Simulation summary

According to PBEsol, In4BP3Sb2 (space group R3m, #160) has a ΔEf of 0.22 eV/atom.